formula  symmetry  theory  result  experiment
LiInMo2O8  C2/c  r2SCAN  electron density of states mass 8.2 m_e; effective density of conduction states at 300 K 5.9e+20 per cm³; distance to the next conduction band 0.06 eV; hole mass 4.0 m_e; hole density of states mass 5.7 m_e; effective density of valence states at 300 K 3.4e+20 per cm³  -
Na3Fe(CO3)(PO4)  P2_1/m  r2SCAN+U  electron density of states mass 1.1 m_e; effective density of conduction states at 300 K 3e+19 per cm³; distance to the next conduction band of its spin 0.05 eV; hole density of states mass 37 m_e; effective density of valence states at 300 K 5.6e+21 per cm³; distance to the next valence band of its spin 0.00 eV  -
Li3La2CeS6  C2/m  r2SCAN  electron density of states mass 1.0 m_e; effective density of conduction states at 300 K 2.6e+19 per cm³; distance to the next conduction band of its spin 0.17 eV; distance to the conduction bottom of the other spin 0.06 eV; hole density of states mass 20 m_e; effective density of valence states at 300 K 2.3e+21 per cm³  -
Li2MnHfO4  I-4m2  r2SCAN+U  electron density of states mass 1.4 m_e; effective density of conduction states at 300 K 4.3e+19 per cm³; distance to the next conduction band of its spin 0.75 eV; hole mass 14 m_e; hole density of states mass 19 m_e; effective density of valence states at 300 K 2e+21 per cm³  -
C16H17N3O4  P-1  r2SCAN+rVV10  electron density of states mass 9.6 m_e; effective density of conduction states at 300 K 7.5e+20 per cm³; distance to the next conduction band 0.02 eV; hole mass 2.1 m_e; hole density of states mass 5.1 m_e; effective density of valence states at 300 K 2.9e+20 per cm³  -
C10H15AuClOP  P-1  r2SCAN+rVV10  electron density of states mass 9.5 m_e; effective density of conduction states at 300 K 7.4e+20 per cm³; distance to the next conduction band 0.00 eV; hole mass 3.5 m_e; hole density of states mass 7.1 m_e; effective density of valence states at 300 K 4.8e+20 per cm³  -
CsSb4O6Br  P6/mmm  r2SCAN+rVV10  electron density of states mass 1.5 m_e; effective density of conduction states at 300 K 4.5e+19 per cm³; distance to the next conduction band 1.43 eV; hole mass 1.4 m_e; hole density of states mass 4.2 m_e; effective density of valence states at 300 K 2.2e+20 per cm³  -
TbOAt  P4/nmm  r2SCAN+rVV10  electron density of states mass 5.2 m_e; effective density of conduction states at 300 K 3e+20 per cm³; distance to the next conduction band 0.00 eV; hole mass 0.55 m_e; hole density of states mass 3.0 m_e; effective density of valence states at 300 K 1.3e+20 per cm³  -
LiEuSiO4  P21/c  r2SCAN  electron density of states mass 10 m_e; effective density of conduction states at 300 K 8.4e+20 per cm³; distance to the next conduction band of its spin 0.00 eV; distance to the conduction bottom of the other spin 3.90 eV; hole mass 24 m_e; hole density of states mass 15 m_e  -
Rb3Hg2F7  I4/mmm  r2SCAN  electron density of states mass 0.55 m_e; effective density of conduction states at 300 K 1e+19 per cm³; distance to the next conduction band 1.24 eV; hole mass 1.5 m_e; hole density of states mass 6.0 m_e; effective density of valence states at 300 K 3.7e+20 per cm³  -
CoF3  C2/m  r2SCAN+U+rVV10  electron density of states mass 37 m_e; effective density of conduction states at 300 K 5.7e+21 per cm³; distance to the next conduction band of its spin 0.04 eV; hole mass 16 m_e; hole mass within layers 17 m_e; hole density of states mass 21 m_e  -
Fr3NaBr4  Cmmm  r2SCAN+rVV10  electron density of states mass 0.35 m_e; effective density of conduction states at 300 K 5.3e+18 per cm³; distance to the next conduction band 1.10 eV; hole mass 1.8 m_e; hole density of states mass 7.5 m_e; effective density of valence states at 300 K 5.2e+20 per cm³  -
RhAsS  Pca2_1  r2SCAN  electron density of states mass 1.7 m_e; effective density of conduction states at 300 K 5.5e+19 per cm³; distance to the next conduction band 0.00 eV; hole mass 0.57 m_e; hole density of states mass 2.0 m_e; effective density of valence states at 300 K 6.9e+19 per cm³  -
Rb4SnGeSe6  P1  r2SCAN+rVV10  electron density of states mass 1.7 m_e; effective density of conduction states at 300 K 5.7e+19 per cm³; distance to the next conduction band 0.31 eV; hole mass 3.2 m_e; hole density of states mass 6.3 m_e; effective density of valence states at 300 K 3.9e+20 per cm³  -
CsFeCrCl6  C2  r2SCAN+U+rVV10  electron density of states mass 13 m_e; effective density of conduction states at 300 K 1.1e+21 per cm³; distance to the next conduction band of its spin 0.01 eV; hole mass 28 m_e; hole density of states mass 14 m_e; effective density of valence states at 300 K 1.3e+21 per cm³  -
K3Tl2Br5  C2/m  r2SCAN+rVV10  electron density of states mass 1.3 m_e; effective density of conduction states at 300 K 3.8e+19 per cm³; distance to the next conduction band 0.33 eV; hole mass 3.7 m_e; hole density of states mass 3.6 m_e; effective density of valence states at 300 K 1.7e+20 per cm³  -
Cs2HgZnF6  Fm-3m  r2SCAN  electron density of states mass 0.45 m_e; effective density of conduction states at 300 K 7.7e+18 per cm³; hole mass 1.1 m_e; hole density of states mass 7.2 m_e; effective density of valence states at 300 K 4.9e+20 per cm³; distance to the next valence band 0.00 eV  -
Cs2CdO2  C2/m  r2SCAN+rVV10  electron density of states mass 0.55 m_e; effective density of conduction states at 300 K 1e+19 per cm³; distance to the next conduction band 1.53 eV; hole mass 4.5 m_e; hole density of states mass 7.6 m_e; effective density of valence states at 300 K 5.3e+20 per cm³  -
Rb3ErSc2Se6  C2/m  r2SCAN+rVV10  electron density of states mass 1.6 m_e; effective density of conduction states at 300 K 5.2e+19 per cm³; distance to the next conduction band 0.23 eV; hole mass 0.65 m_e; hole density of states mass 1.3 m_e; effective density of valence states at 300 K 3.9e+19 per cm³  -
Rb2TlAlSb2  Ibam  r2SCAN+rVV10  electron density of states mass 1.5 m_e; effective density of conduction states at 300 K 4.7e+19 per cm³; distance to the next conduction band 0.00 eV; hole mass 0.70 m_e; hole density of states mass 2.0 m_e; effective density of valence states at 300 K 7.2e+19 per cm³  -
Y2MnCrO6  P21/c  r2SCAN+U  electron density of states mass 13 m_e; effective density of conduction states at 300 K 1.1e+21 per cm³; distance to the next conduction band of its spin 0.07 eV; hole mass 3.0 m_e; hole density of states mass 5.5 m_e; effective density of valence states at 300 K 3.2e+20 per cm³  -
SrThAs2  R-3m  r2SCAN+rVV10  electron density of states mass 0.83 m_e; effective density of conduction states at 300 K 1.9e+19 per cm³; distance to the next conduction band 1.78 eV; hole mass 0.54 m_e; hole density of states mass 0.91 m_e; effective density of valence states at 300 K 2.2e+19 per cm³  -
CsPaF6  R-3  r2SCAN  electron density of states mass 48 m_e; effective density of conduction states at 300 K 8.5e+21 per cm³; distance to the next conduction band 0.53 eV; hole mass 5.1 m_e; hole density of states mass 9.0 m_e; effective density of valence states at 300 K 6.7e+20 per cm³  -
NaC2O2  P21/c  r2SCAN  electron density of states mass 5.1 m_e; effective density of conduction states at 300 K 2.9e+20 per cm³; distance to the next conduction band 0.00 eV; hole mass 2.9 m_e; hole density of states mass 4.0 m_e; effective density of valence states at 300 K 2e+20 per cm³  -
La2WO6  P2_12_12_1  r2SCAN  electron density of states mass 12 m_e; effective density of conduction states at 300 K 1e+21 per cm³; distance to the next conduction band 0.00 eV; hole mass 12 m_e; hole density of states mass 13 m_e; effective density of valence states at 300 K 1.2e+21 per cm³  -
chalcopyrite MgGeP2  -  r2SCAN  electron density of states mass 0.77 m_e; effective density of conduction states at 300 K 1.7e+19 per cm³; distance to the next conduction band 0.00 eV; hole mass 0.49 m_e; hole density of states mass 0.48 m_e; effective density of valence states at 300 K 8.2e+18 per cm³  -
InPaI6  C2/m  r2SCAN+rVV10  electron density of states mass 30 m_e; effective density of conduction states at 300 K 4.1e+21 per cm³; distance to the next conduction band 0.08 eV; hole mass 0.82 m_e; hole mass within layers 0.57 m_e; hole density of states mass 1.9 m_e  -
KNaGa2H8  R-3m  r2SCAN  electron density of states mass 0.51 m_e; effective density of conduction states at 300 K 9.2e+18 per cm³; distance to the next conduction band 0.63 eV; hole mass 1.6 m_e; hole density of states mass 5.9 m_e; effective density of valence states at 300 K 3.6e+20 per cm³  -
FeBO3  Pnma  r2SCAN+U  electron density of states mass 18 m_e; effective density of conduction states at 300 K 1.9e+21 per cm³; distance to the next conduction band of its spin 0.00 eV; hole mass 1.5 m_e; hole density of states mass 1.8 m_e; effective density of valence states at 300 K 6e+19 per cm³  -
Ra2NbMoO6  Fm-3m  r2SCAN+U  electron density of states mass 1.7 m_e; effective density of conduction states at 300 K 5.5e+19 per cm³; distance to the next conduction band of its spin 0.72 eV; hole mass 1.7 m_e; hole density of states mass 3.2 m_e; effective density of valence states at 300 K 1.4e+20 per cm³  -
ZnO  I4cm  r2SCAN  electron density of states mass 0.23 m_e; effective density of conduction states at 300 K 2.8e+18 per cm³; hole mass 1.4 m_e; hole density of states mass 1.7 m_e; effective density of valence states at 300 K 5.7e+19 per cm³; distance to the next valence band 0.01 eV  ZnO (wurtzite, P63mc): hole mass 0.59 m_e (single value)
SrNiTeO6  P312  r2SCAN+U  electron density of states mass 4.5 m_e; effective density of conduction states at 300 K 2.4e+20 per cm³; distance to the next conduction band 0.38 eV; hole mass 6.5 m_e; hole density of states mass 9.1 m_e; effective density of valence states at 300 K 6.9e+20 per cm³  -